DFT results

CNNb₂ in Pmm2, #25 (-2% biaxial strain in the (100) plane) was studied in r2SCAN meta-GGA, where its DOS near E_F (about ±0.2 eV) equals 0.493 states/eV per atom, its avg. Fermi velocity v_F equals 3.955 10⁵ m/s, its strain-induced change in total energy equals 20.19 meV atom⁻¹ and its ⟨σ_∥⟩ (tension positive) equals -15.05 GPa.

Within DFT (PBE), ordered Hf₀.₅Zr₀.₅Mo₂ in F-43m, #216 (-3% uniaxial strain along [001]) is found to have a DOS near E_F (about ±0.2 eV) of 0.553 states/eV per atom, a strain-induced change in total energy of 8.552 meV atom⁻¹ and a σ_uniaxial (tensile > 0) of -4.781 GPa.

MoNbS₃Se in P3m1, #156 was studied in rev-vdW-DF2, where its DOS near E_F (about ±0.2 eV) equals 0.466 states/eV per atom.

C₂SiW in R3m, #160 was studied in r2SCAN meta-GGA, where its DOS near E_F (about ±0.2 eV) equals 0.382 states/eV per atom and its avg. Fermi velocity v_F equals 3.456 10⁵ m/s.

AuAgPb2 in Fm-3m was studied in DFT (PBE), where its DOS near E_F (about ±0.2 eV) equals 0.410 states/eV per atom, its avg. Fermi velocity v_F equals 8.559 10⁵ m/s, its G_VRH equals 6.34 GPa, its modulus of elasticity (Hill average) equals 18.35 GPa, its single-crystal elastic constant C11 equals 60.94 GPa and its single-crystal elastic constant C12 equals 56.24 GPa.

Mg₂Cu₃O₅ (magnesium copper oxide) in I-4m2, #119 was studied in DFT (PBE), where its DOS near E_F (about ±0.2 eV) equals 0.847 states/eV per atom and its highest spin moment of any atom equals 0.000 μ_B.

Within DFT (PBEsol), intermetallic NbW₂Mo₃ in C2/m, #12 (-0.8% biaxial strain in the (001) plane) is found to have a DOS near E_F (about ±0.2 eV) of 0.470 states/eV per atom.

Within revPBE, intermetallic PtAu in P-6m2, #187 (remark: doubtful) is found to have a DOS near E_F (about ±0.2 eV) of 0.535 states/eV per atom.

MoCo3GeSi3 in R3 (at 6 GPa) was studied in LAK (remark: doubtful: the average over energy may be far from the value at the Fermi level itself, and can even change the other way), where its DOS near E_F (about ±0.2 eV) equals 0.676 states/eV per atom.

MnP-type FeP in Pnma, #62 was studied in r2SCAN+rVV10 (remark: doubtful), where its DOS near E_F (about ±0.2 eV) equals 0.099 states/eV per atom.

CuInTe2 in C2/m was studied in PBE+D4, where its DOS near E_F (about ±0.2 eV) equals 0.635 states/eV per atom and its avg. Fermi velocity v_F equals 6.076 10⁵ m/s.

Within DFT (PBE), Ni2GeSi in Pmn21 (-2% biaxial strain in the (010) plane) is found to have a DOS near E_F (about ±0.2 eV) of 0.267 states/eV per atom.